DFT results

[LDA] (11-20) hexagonal UHg2 surface (P6/mmm, #191), 5.1 Å film: net magnetic moment μ = 1.14 μB per atom
[SCAN] NaLiMn3Te4 (Cm): net magnetic moment μ = 1.67 μB per atom